{"compound": "Ir2PtNiAl4", "space_group": "P4mm", "system": "(110) surface, 10.4 Å film", "method": "r2SCAN+rVV10", "surface energy σ [J m⁻²]": 2.10}
{"compound": "(110) Hf2Zn2Ga surface", "space_group": "Cmmm", "system": "12.0 Å thick", "method": "PET-MAD-S 1.6 (machine-learned potential)", "surface energy σ [J m⁻²]": 2.05}
{"compound": "(110) ordered LaAs0.5Sb0.5 surface", "space_group": "P4/mmm", "system": "12.6 Å thick", "method": "GGA-PBEsol", "surface energy σ [J m⁻²]": 0.57}
{"compound": "(010) ordered Ta0.6Nb0.4C surface", "space_group": "Immm", "system": "8.9 Å thick", "method": "HSE06", "remark": "doubtful: it includes the strain energy of another functional's geometry", "surface energy σ [J m⁻²]": 1.66}
{"compound": "LaRh2P2", "space_group": "I4/mmm", "system": "(100) surface, 6.2 Å film", "method": "r2SCAN+SOC", "remark": "doubtful: it includes the strain energy of another functional's geometry", "surface energy σ [J m⁻²]": 1.50}
{"compound": "(11-20) Ru3Ir surface", "space_group": "P-6m2", "system": "6.7 Å thick", "method": "HSE06", "remark": "doubtful: it includes the strain energy of another functional's geometry", "surface energy σ [J m⁻²]": 3.74}
{"compound": "(100) MgY2Se3 surface", "space_group": "I4/mmm", "system": "7.9 Å thick", "method": "HSE06", "remark": "doubtful: it includes the strain energy of another functional's geometry", "surface energy σ [J m⁻²]": 0.90}
{"compound": "(010) Sr2ZnNBi surface", "space_group": "P21/m", "system": "8.4 Å thick", "method": "vdW-DF-cx", "remark": "doubtful: it includes the strain energy of another functional's geometry", "surface energy σ [J m⁻²]": 0.96}
{"compound": "Zr2B", "space_group": "R3m", "system": "(11-20) surface, 9.5 Å film", "method": "GGA-PBEsol", "remark": "doubtful: the cells may differ in a second way, such as a distortion that only some of them made, so their differences needn't come from the stated change", "surface energy σ [J m⁻²]": 2.22}
{"compound": "(010) SrW2O6 surface", "space_group": "C2/m", "system": "13.2 Å thick", "method": "r2SCAN+rVV10", "surface energy σ [J m⁻²]": 1.20}
{"compound": "(001) Fe4Pd4Ni surface", "space_group": "I4/mmm", "system": "7.2 Å thick", "method": "HISS", "remark": "doubtful: it includes the strain energy of another functional's geometry", "surface energy σ [J m⁻²]": 1.45}
{"compound": "(110) Ag3Cu2 surface", "space_group": "I4/mmm", "system": "4.0 Å thick", "method": "GGA-PBEsol", "surface energy σ [J m⁻²]": 1.31}
{"compound": "(110) La2H5 surface", "space_group": "I41/amd", "system": "7.8 Å thick", "method": "GGA-PBEsol", "surface energy σ [J m⁻²]": 0.93}
{"compound": "Y5Ir2", "space_group": "C2/c", "system": "(001) surface, 10.6 Å film", "method": "r2SCAN+SOC", "remark": "doubtful: it includes the strain energy of another functional's geometry", "surface energy σ [J m⁻²]": 1.29}
{"compound": "(101) Sc5Ru4Ga surface", "space_group": "P4/mmm", "system": "9.4 Å thick", "method": "LDA", "remark": "doubtful: it includes the strain energy of another functional's geometry", "surface energy σ [J m⁻²]": 2.37}
{"compound": "CeCuOTe", "space_group": "P4/nmm", "system": "(100) surface, 6.0 Å film", "method": "r²SCAN", "surface energy σ [J m⁻²]": 0.63}
{"compound": "IrInO4", "space_group": "P2/c", "system": "(001) surface, 7.9 Å film", "method": "SCAN+rVV10", "remark": "doubtful: it includes the strain energy of another functional's geometry", "surface energy σ [J m⁻²]": 1.58}
{"compound": "(11-20) CsMnInCl6 surface", "space_group": "P312", "system": "9.8 Å thick", "method": "GGA-PBEsol", "surface energy σ [J m⁻²]": 0.17}
{"compound": "(110) Cs2Al2P2S surface", "space_group": "C2/m", "system": "11.2 Å thick", "method": "HSE06", "surface energy σ [J m⁻²]": 0.33}
{"compound": "WIr2Al8", "space_group": "Immm", "system": "(001) surface, 16.5 Å film", "method": "GGA-PBEsol", "surface energy σ [J m⁻²]": 1.99}
{"compound": "(11-20) ordered AlAs0.5Sb0.5 surface", "space_group": "P3m1", "system": "10.4 Å thick", "method": "r²SCAN", "surface energy σ [J m⁻²]": 0.58}
{"compound": "(11-20) BaCuSi surface", "space_group": "P-6m2", "system": "6.2 Å thick", "method": "AM05", "remark": "doubtful: it includes the strain energy of another functional's geometry", "surface energy σ [J m⁻²]": 0.87}
{"compound": "(11-20) CoAgCu2 surface", "space_group": "R3m", "system": "3.9 Å thick", "method": "HSE06", "remark": "doubtful: it includes the strain energy of another functional's geometry", "surface energy σ [J m⁻²]": 1.16}
{"compound": "(10-10) heazlewoodite-type nickel subselenide surface", "system": "10.3 Å thick", "method": "MACE-MPA-0 (machine-learned potential)", "surface energy σ [J m⁻²]": 0.83}